{"compound": "VCr2Co6Al3", "space_group": "Immm", "method": "PBEsol+DMFT", "maximum long-time d-shell magnetic moment in the paramagnetic phase [μ_B]": 2.706, "maximum instantaneous local moment of a d shell [μ_B]": 3.142}
{"compound": "MoCo2", "space_group": "Cmcm", "system": "at 10 GPa", "method": "DFT-r2SCAN", "average volume per atom [Å³/atom]": 11.4}
{"compound": "Mo2WB6", "space_group": "R-3m", "method": "r2SCAN+D3(BJ)-ATM+SOC", "average volume per atom [Å³/atom]": 8.7}
{"compound": "SnGe4Si", "space_group": "Imm2, No. 44", "system": "at p = 1.5 GPa", "method": "HSE12s", "calculated direct band gap [eV]": 0.665}
{"compound": "MgCa5Se6", "space_group": "Cm, No. 8", "method": "DFT-r2SCAN", "average volume per atom [Å³/atom]": 33.6}
{"compound": "Cr6AlSi", "space_group": "P4/mmm", "method": "PET-OMat-S (machine-learned potential)", "G_VRH [GPa]": 107.7, "E_VRH [GPa]": 261.0, "elastic stiffness constant C11 [GPa]": 299.8, "elastic stiffness constant C12 [GPa]": 56.68, "elastic stiffness constant C13 [GPa]": 88.21, "elastic stiffness constant C33 [GPa]": 296.1}
{"compound": "Ag4S3O3", "space_group": "P1", "system": "-1% biaxial strain in the (100) plane", "method": "DFT-r2SCAN", "lowest optical-branch frequency at the BZ center (negative for an imaginary mode) [1/cm]": 80.22}
{"compound": "Tl3Sr2BaS3Cl3", "space_group": "Cm, No. 8", "method": "r2SCAN+rVV10", "volumetric mass density [g/cm3]": 5.010, "average nearest-neighbor distance ⟨dNN⟩ [Å]": 2.972, "lattice parameter a [Å]": 7.488, "cell parameter along the b axis [Å]": 12.97, "lattice parameter c [Å]": 8.097, "interaxial angle β in the conventional cell [deg]": 108.0}
{"compound": "TiGe3Te8", "space_group": "P2, No. 3", "method": "MACE-MPA-0 (machine-learned potential)", "remark": "doubtful: the cell and its end members may not have kept one structure", "mixing energy relative to GeTe2 and TiTe2 in the Pbcn structure [meV per atom]": 8.222}
{"compound": "AgCs2Cl", "space_group": "P4/mmm, No. 123", "method": "RS-DDH", "calculated direct band gap [eV]": 2.284}
{"compound": "Ta2Cu", "space_group": "P21/m", "method": "PET-MAD-S 1.6 (machine-learned potential)", "G_VRH [GPa]": 57.51, "E_VRH [GPa]": 154.6, "Poisson's ratio from the Hill-averaged bulk and shear moduli": 0.344, "longitudinal wave velocity of the polycrystalline aggregate [km s⁻¹]": 4.043, "transverse sound velocity vt of the polycrystalline aggregate [km s⁻¹]": 1.972, "Debye temperature ΘD from the average sound velocity [K]": 262.2}
{"compound": "Nb2SiSb3", "space_group": "P-4m2, No. 115", "method": "DFT-PBEsol", "elastic stiffness constant C33 [GPa]": 252.1, "elastic stiffness constant C44 [GPa]": 67.32, "direction-averaged Drude plasma frequency [eV]": 2.887, "in-plane Drude plasma frequency [eV]": 3.099, "Drude ħω_p (c-axis component) [eV]": 2.408, "(ρλ)_avg over directions [10⁻¹⁶ Ω m²]": 28.26}
{"compound": "AlZr2", "space_group": "I4/mcm, No. 140", "system": "uniaxially strained by +4.5% along [100]", "method": "DFT-HSE06", "average volume per atom [Å³/atom]": 21.4}
{"compound": "Ba4N2BrI", "space_group": "R-3m, No. 166", "method": "PET-MAD-S 1.6 (machine-learned potential)", "bulk modulus B [GPa]": 39}
{"compound": "silicon dioxide", "space_group": "P21/c, No. 14", "system": "biaxial ε∥ = -2.4%, (001) plane", "method": "r2SCAN+D3(BJ)-ATM", "energy difference ΔE with respect to the unstrained lattice [meV per atom]": 1.716, "average in-plane stress (tensile positive) [GPa]": -0.861}
{"compound": "Mg4CsPAs2", "space_group": "P4/mmm, No. 123", "system": "at p = 3 GPa", "method": "DFT-PBEsol", "remark": "without LO-TO splitting", "ω_max(Γ) [1/cm]": 333}
{"compound": "PtHfSSe3", "space_group": "Pm, No. 6", "method": "DFT-r2SCAN", "remark": "doubtful: it includes the strain energy of another functional's geometry", "formation energy from the elements [eV atom⁻¹]": -0.95}
{"compound": "SnCaAs2", "space_group": "I-42d, No. 122", "method": "DFT-HSE06", "electron effective mass m* [m0]": 0.16}
{"compound": "Al4AuAg3", "space_group": "P4/mmm, No. 123", "method": "DFT-HSE06", "remark": "doubtful: it includes the strain energy of another functional's geometry", "formation energy from the elements [eV atom⁻¹]": -0.05}
{"compound": "TlNaI2", "space_group": "R3m, No. 160", "method": "PET-MAD-S 1.6 (machine-learned potential)", "average volume per atom [Å³/atom]": 38.7}
{"compound": "ordered MgAs0.5P3.5", "space_group": "P1, No. 1", "method": "DFT-r2SCAN", "average volume per atom [Å³/atom]": 20.2}
{"compound": "lithium zinc phosphate", "space_group": "I-4, No. 82", "system": "uniaxially strained by -0.5% along [100]", "method": "DD-r2SCANH", "calculated direct band gap [eV]": 9.601}
{"compound": "Cd3CaO4", "space_group": "Pm-3m, No. 221", "method": "DFT (LDA)", "remark": "doubtful: it includes the strain energy of another functional's geometry", "mixing energy relative to CaO and CdO in the Fm-3m structure [meV per atom]": -14.8}
{"compound": "Al2Ga3InP6", "space_group": "Pmm2, No. 25", "method": "r2SCAN+D4+SOC", "calculated direct band gap [eV]": 1.699}
{"compound": "Hg2Cd2S3Se", "space_group": "Amm2, No. 38", "method": "Stillinger-Weber (force field)", "remark": "without LO-TO splitting", "ω_max(Γ) [1/cm]": 361}
{"compound": "lanthanum tungsten nitride", "space_group": "Pmc21, No. 26", "system": "using the YWN3 cell parameters", "method": "DFT-PBEsol", "lowest optical-branch frequency at the BZ center (negative for an imaginary mode) [1/cm]": 50.82, "average high-frequency dielectric constant": 11.09, "polarization-averaged long-wavelength refractive index": 3.330}
{"compound": "PbBaTe2", "space_group": "R-3m, No. 166", "method": "PET-MAD-S 1.6 (machine-learned potential)", "remark": "without LO-TO splitting", "ω_max(Γ) [1/cm]": 104}
{"compound": "rhombohedral molybdenum disulphide", "method": "HSE06+D3", "calculated bandgap [eV]": 1.58}
{"compound": "ordered Ge2.5Si1.5C", "space_group": "R3m, No. 160", "method": "DFT-HSE06", "average volume per atom [Å³/atom]": 17.4}
{"compound": "CoRh5", "space_group": "P4/mmm, No. 123", "method": "DFT-r2SCAN", "remark": "doubtful", "calculated bandgap [eV]": 0.00}
{"compound": "Hg3Se2Te", "space_group": "C2, No. 5", "method": "PET-OMat-S+D3(BJ) (machine-learned potential)", "formation energy from the elements [eV atom⁻¹]": -0.14}
{"compound": "Al2GaIn2N5", "space_group": "Cm, No. 8", "method": "DFT-r2SCAN", "electron effective mass m* [m0]": 0.19}